| formula | space group | method | result | measured |
|---|---|---|---|---|
| Ti4N3 | I4/mmm | r2SCAN | density ρ 5.15 g/cc; energy above the lowest-energy combination of other phases 42 meV per atom; E_coh 6.46 eV/atom; density of states at the Fermi level 0.52 per eV per atom | - |
| LaVO4 | Pbcn | r2SCAN | density ρ 5.05 g/cc; energy above the lowest-energy combination of other phases 22 meV per atom; E_coh 6.59 eV/atom | - |
| LiBC | Cmce | r2SCAN | density ρ 1.96 g/cc; energy above the lowest-energy combination of other phases 205 meV per atom; E_coh 5.37 eV/atom; density of states at the Fermi level 0.01 per eV per atom | - |
| NaCl-type SrSe | - | r2SCAN+rVV10 | density ρ 4.55 g/cc; energy above the lowest-energy combination of other phases -511 meV per atom; E_coh 4.71 eV/atom | density = 4.54 g/cm³, cohesive energy = 776 kJ/mol (heats of formation) |
| Tl2Hf7N6 | R-3m | r2SCAN | density ρ 13.63 g/cc; energy above the lowest-energy combination of other phases 84 meV per atom; E_coh 6.64 eV/atom; density of states at the Fermi level 0.28 per eV per atom | - |
| Cu7Al | Fm-3m | r2SCAN | density ρ 8.32 g/cc; energy above the lowest-energy combination of other phases 9 meV per atom; E_coh 3.95 eV/atom; density of states at the Fermi level 0.25 per eV per atom | - |
| Pb2TeO6 | P312 | r2SCAN | density ρ 7.66 g/cc; energy above the lowest-energy combination of other phases -7 meV per atom; E_coh 3.90 eV/atom | - |
| Mg3Nb6O11 | P-3m1 | r2SCAN | density ρ 5.66 g/cc; E_coh 6.43 eV/atom | - |